1. BaPtSn2 (space group R-3m, No. 166): DFT (r2SCAN) density of states at the Fermi level 0.35 per eV per atom
2. Pd12CuSn3 (space group P4/mmm, No. 123): DFT (r2SCAN) density of states at the Fermi level 0.75 per eV per atom
3. Sc4Rh2Ir (space group R-3m): DFT (r2SCAN) density of states at the Fermi level 0.64 per eV per atom
4. SrPd4Si4 (space group P4_2/nmc, No. 137): DFT (r2SCAN) density of states at the Fermi level 0.30 per eV per atom
5. Ta3Rh7 (space group C2/m, No. 12): DFT (r2SCAN) density of states at the Fermi level 0.66 per eV per atom
6. HfTiIr6 (space group P4/mmm): DFT (r2SCAN) density of states at the Fermi level 0.71 per eV per atom
7. BaCoRhGe2 (space group I-4m2, No. 119): DFT (r2SCAN) density of states at the Fermi level 0.26 per eV per atom
8. U5Ge4 (space group P6_3/mcm, No. 193): DFT (r2SCAN) density of states at the Fermi level 0.85 per eV per atom
9. ZrPdCu (space group I4mm): DFT (r2SCAN) density of states at the Fermi level 0.45 per eV per atom
10. LiTeI4 (space group Cccm): r2SCAN+rVV10 density of states at the Fermi level 0.15 per eV per atom
11. Sc4AsTe3 (space group I4/mmm, No. 139): DFT (r2SCAN) density of states at the Fermi level 0.49 per eV per atom
12. Ag2Au8Bi (space group C2/m): DFT (r2SCAN) density of states at the Fermi level 0.26 per eV per atom